Calculated properties

- an O vacancy with added H near the interface of amorphous HfO2 on amorphous SiO2, 2.0 Å into the amorphous HfO2 from interface 1: HISS (remark: one site in one model; a metastable level in HSE06; the glass itself may hold the carrier; the same calculation in HSE06 missed its lab check) (+1/0) charge transition level above the a-HfO2 VBM 5.86 eV